Simulation summary

Lu2ScAlO6 (P-6m2); PBEsol; lowest optical-branch frequency at the BZ center (negative for an imaginary mode): 72.51 cm-1
MoAl2 (Fm-3m); PBEsol; lowest optical-branch frequency at the BZ center (negative for an imaginary mode): 266.6 cm-1
β-Sn3N4 (P63/m); PBE; lowest optical-branch frequency at the BZ center (negative for an imaginary mode): 54.84 cm-1
SnSiS4 (P2); MACE-MPA-0 (machine-learned potential); lowest optical-branch frequency at the BZ center (negative for an imaginary mode): 12.86 cm-1
SrCdHf2O6 (Fm-3m); PBEsol; lowest optical-branch frequency at the BZ center (negative for an imaginary mode): -275.3 cm-1
SbAgSn2Al2 (P-6m2); PET-OMat-S (machine-learned potential); lowest optical-branch frequency at the BZ center (negative for an imaginary mode): -69.51 cm-1
Fe2CoPtNi8 (Amm2); PET-OMat-S (machine-learned potential); lowest optical-branch frequency at the BZ center (negative for an imaginary mode): 86.49 cm-1
HfSi5C6 (P3m1); GFN1-xTB (tight binding); lowest optical-branch frequency at the BZ center (negative for an imaginary mode): 46.33 cm-1
InGaN2 (P3m1), pressure: 8 GPa; PET-MAD-S 1.6 (machine-learned potential); lowest optical-branch frequency at the BZ center (negative for an imaginary mode): 107.4 cm-1
ZrTi3TaN5 (I4mm); MACE-MPA-0 (machine-learned potential); lowest optical-branch frequency at the BZ center (negative for an imaginary mode): 84.69 cm-1
Al4Sb3As (Amm2), -0.8% biaxial strain in the (001) plane; PBE; lowest optical-branch frequency at the BZ center (negative for an imaginary mode): 49.18 cm-1
Co2PtNi (Pmmm); PET-OMat-S (machine-learned potential); lowest optical-branch frequency at the BZ center (negative for an imaginary mode): 113.0 cm-1
SnBiSbS4 (I-4m2); LDA; lowest optical-branch frequency at the BZ center (negative for an imaginary mode): -163.1 cm-1
Cd2HgS2Se (P3m1); Stillinger-Weber (force field); lowest optical-branch frequency at the BZ center (negative for an imaginary mode): 57.69 cm-1
In3Ga3P4Sb2 (Cm); PET-MAD-S 1.6+D3(BJ) (machine-learned potential); lowest optical-branch frequency at the BZ center (negative for an imaginary mode): 47.45 cm-1
ScTaO4 (Pc); SevenNet-0 (machine-learned potential); lowest optical-branch frequency at the BZ center (negative for an imaginary mode): 105.7 cm-1
PtS2 (P-3m1), under biaxial strain of -1% in the (0001) plane; r2SCAN+rVV10 (remark: doubtful: it relaxed to a cell whose proportions differ from the given one's by over 8%); lowest optical-branch frequency at the BZ center (negative for an imaginary mode): 305.6 cm-1
NbRu2 (Fd-3m); PET-OMat-S (machine-learned potential); lowest optical-branch frequency at the BZ center (negative for an imaginary mode): -73.66 cm-1
Ti2CO6 (C222); MACE-MPA-0 (machine-learned potential); lowest optical-branch frequency at the BZ center (negative for an imaginary mode): -98.50 cm-1
Ag2PdO2 (Immm), at 4 GPa; PBE; lowest optical-branch frequency at the BZ center (negative for an imaginary mode): 31.08 cm-1
TaN (P63/mmc); PET-OMAD-S (machine-learned potential); lowest optical-branch frequency at the BZ center (negative for an imaginary mode): 134.4 cm-1
rhombohedral Bi2Se3; PBE+D3(BJ); lowest optical-branch frequency at the BZ center (negative for an imaginary mode): 43.33 cm-1
FeTeSe (Pmn21), under uniaxial strain of +0.75% in the [010] direction; PBE; lowest optical-branch frequency at the BZ center (negative for an imaginary mode): 121.2 cm-1
ZnRuP2 (R3m); PET-MAD-S 1.6 (machine-learned potential); lowest optical-branch frequency at the BZ center (negative for an imaginary mode): 67.49 cm-1
GaSb (I-4m2); RPBE; lowest optical-branch frequency at the BZ center (negative for an imaginary mode): 43.27 cm-1
Cs2Pt3S2Se2 (Fmm2); PET-OMAD-S+D3(BJ) (machine-learned potential); lowest optical-branch frequency at the BZ center (negative for an imaginary mode): 60.86 cm-1
WSe2, free-standing 2D crystal; PBE; lowest optical-branch frequency at the BZ center (negative for an imaginary mode): 168.7 cm-1
WS3 (P4/ncc); PBE (remark: doubtful: it relaxed to a cell whose proportions differ from the given one's by over 8%); lowest optical-branch frequency at the BZ center (negative for an imaginary mode): 21.52 cm-1
Ge3As4 (P31c); r²SCAN; lowest optical-branch frequency at the BZ center (negative for an imaginary mode): 46.24 cm-1
cinnabar-type HgSe, under biaxial strain of +2.25% in the (0001) plane; PBE+D3(BJ); lowest optical-branch frequency at the BZ center (negative for an imaginary mode): 28.81 cm-1
Ca2PbH6 (P-3m1); PBE; lowest optical-branch frequency at the BZ center (negative for an imaginary mode): 52.87 cm-1
LaLuCO (R3m), under uniaxial strain of +3% in the [0001] direction; PBE; lowest optical-branch frequency at the BZ center (negative for an imaginary mode): 83.66 cm-1